Relaxed structures from a DFT study of these cases:
- MoCl5 adsorbed on Si(110), with one H on each top Si atom
- the reaction MoCl5 → MoCl5* (in which the surface's Si-Si bond parts) on Si(110), with one H on each top Si atom
- the reaction Si-H* + MoCl5 → Si-Cl* + MoHCl4 on Si(110), with one H on each top Si atom
- the reaction Si-H* + MoCl5 → Si-MoCl4* + HCl on Si(110), with one H on each top Si atom
- the reaction MoCl5 → MoCl4* + Cl* (opening one of the surface's Si-Si bonds) on Si(110), with one H on each top Si atom

They can include metastable forms and reference structures, such as a clean host or a free molecule. Learned potentials proposed many of the starting structures, and made any amorphous part.

A slab (Cl5H24MoSi60, net moment 1 μB), relaxed in r2SCAN+rVV10 with the first 24 atoms held:
90
Lattice="11.531 0 0 0 10.8715 0 0 0 30" pbc="T T F"
H 0 0.874 6
H 3.844 0.874 6
H 7.687 0.874 6
H 1.922 3.203 6
H 5.766 3.203 6
H 9.609 3.203 6
H 0 6.31 6
H 3.844 6.31 6
H 7.687 6.31 6
H 1.922 8.639 6
H 5.766 8.639 6
H 9.609 8.639 6
Si 0 0 7.214
Si 3.844 0 7.214
Si 7.687 0 7.214
Si 1.922 4.077 7.214
Si 5.766 4.077 7.214
Si 9.609 4.077 7.214
Si 0 5.436 7.214
Si 3.844 5.436 7.214
Si 7.687 5.436 7.214
Si 1.922 9.513 7.214
Si 5.766 9.513 7.214
Si 9.609 9.513 7.214
Si 0 1.357 9.132
Si 3.842 1.358 9.129
Si 7.689 1.358 9.129
Si 1.92 2.718 9.131
Si 5.765 2.717 9.127
Si 9.609 2.719 9.131
Si 0 6.794 9.129
Si 3.844 6.796 9.126
Si 7.688 6.796 9.126
Si 1.919 8.156 9.129
Si 5.764 8.157 9.13
Si 9.61 8.156 9.13
Si 5.765 4.072 11.045
Si 3.841 5.434 11.04
Si 7.687 5.434 11.041
Si 11.53 5.435 11.048
Si 5.765 9.518 11.049
Si 3.837 0.003 11.051
Si 7.69 0.003 11.051
Si 11.529 0.01 11.06
Si 1.92 4.072 11.054
Si 9.61 4.072 11.054
Si 1.918 9.512 11.05
Si 9.613 9.513 11.05
Si -0.001 1.359 12.992
Si 3.836 1.357 12.973
Si 7.693 1.357 12.974
Si 1.918 2.73 12.988
Si 5.764 2.708 12.961
Si 9.609 2.73 12.988
Si -0.001 6.79 12.968
Si 3.845 6.794 12.953
Si 7.685 6.794 12.953
Si 1.92 8.154 12.969
Si 5.764 8.157 12.964
Si 9.607 8.154 12.969
Si 1.932 4.1 14.908
Si 5.764 4.076 14.862
Si 9.596 4.1 14.907
Si 3.859 5.437 14.864
Si 7.668 5.437 14.864
Si 11.529 5.429 14.887
Si 1.923 9.508 14.889
Si 5.764 9.518 14.879
Si 9.605 9.508 14.889
Si 3.84 10.858 14.882
Si 7.688 10.858 14.882
Si 11.529 10.851 14.902
H 3.923 6.341 16.047
H 7.606 6.34 16.048
H -0.001 0.854 16.114
H 3.843 0.861 16.093
H 7.686 0.861 16.094
H 1.945 3.215 16.108
H 5.763 3.211 16.08
H 9.581 3.215 16.108
H 11.529 6.354 16.067
H 1.938 8.62 16.09
H 5.763 8.643 16.09
H 9.588 8.62 16.09
Cl 2.142 6.274 18.217
Cl 9.387 6.28 18.219
Cl 0.003 8.551 18.545
Cl 11.527 4.011 18.561
Mo 11.53 6.283 18.986
Cl 11.528 6.29 21.18

A slab (Cl5H24MoSi60, net moment 1 μB), relaxed in r2SCAN+rVV10 with the first 24 atoms held:
90
Lattice="11.531 0 0 0 10.8715 0 0 0 30" pbc="T T F"
H 0 0.874 6
H 3.844 0.874 6
H 7.687 0.874 6
H 1.922 3.203 6
H 5.766 3.203 6
H 9.609 3.203 6
H 0 6.31 6
H 3.844 6.31 6
H 7.687 6.31 6
H 1.922 8.639 6
H 5.766 8.639 6
H 9.609 8.639 6
Si 0 0 7.214
Si 3.844 0 7.214
Si 7.687 0 7.214
Si 1.922 4.077 7.214
Si 5.766 4.077 7.214
Si 9.609 4.077 7.214
Si 0 5.436 7.214
Si 3.844 5.436 7.214
Si 7.687 5.436 7.214
Si 1.922 9.513 7.214
Si 5.766 9.513 7.214
Si 9.609 9.513 7.214
Si 0 1.358 9.13
Si 3.844 1.358 9.129
Si 7.687 1.358 9.13
Si 1.923 2.716 9.128
Si 5.766 2.719 9.13
Si 9.608 2.716 9.128
Si 0 6.802 9.121
Si 3.845 6.797 9.128
Si 7.686 6.797 9.127
Si 1.923 8.156 9.132
Si 5.766 8.158 9.13
Si 9.608 8.156 9.132
Si 1.926 4.079 11.043
Si 5.765 4.078 11.049
Si 9.604 4.078 11.044
Si 0 5.423 11.032
Si 3.844 5.439 11.046
Si 7.686 5.439 11.045
Si 0 0.003 11.054
Si 3.845 0.005 11.054
Si 7.686 0.005 11.055
Si 1.92 9.516 11.051
Si 5.765 9.516 11.051
Si 9.61 9.516 11.051
Si -0.001 6.833 12.888
Si 0 1.365 12.973
Si 3.841 1.366 12.974
Si 7.69 1.367 12.975
Si 1.915 2.73 12.964
Si 5.765 2.725 12.973
Si 9.615 2.731 12.967
Si 3.841 6.797 12.964
Si 7.689 6.797 12.964
Si 1.924 8.157 12.984
Si 5.765 8.153 12.967
Si 9.606 8.157 12.984
Si 0 0.006 14.888
Si 5.765 4.101 14.877
Si 3.847 5.452 14.885
Si 7.683 5.453 14.884
Si 1.918 9.531 14.89
Si 5.765 9.516 14.877
Si 9.612 9.531 14.891
Si 3.847 10.863 14.882
Si 7.683 10.863 14.883
Si 2.017 3.985 14.951
Si 9.514 3.987 14.955
Si 0.002 4.921 15.729
H 0.003 6.397 15.877
H 2.321 2.972 16.009
H 9.21 2.976 16.013
H -0.001 0.891 16.093
H 3.862 0.854 16.101
H 7.668 0.854 16.102
H 5.765 3.233 16.092
H 3.861 6.33 16.091
H 7.664 6.333 16.087
H 5.765 8.643 16.089
H 1.914 8.654 16.097
H 9.617 8.654 16.098
Cl 0.009 4.245 17.781
Cl 1.923 6.908 18.376
Cl 9.568 6.867 18.356
Mo 11.511 6.397 19.415
Cl 11.484 8.188 20.801
Cl 11.521 4.795 20.988
